First-principles data

## CaPd$_2$As$_3$P [Imm2]
HSE06 results
remark: doubtful: the cell and its end members may not have kept one structure
ΔH$_{mix}$ relative to CaPd$_2$P$_4$ (I4/mmm) and CaPd$_2$As$_4$ (I4/mmm): 12.93 meV/atom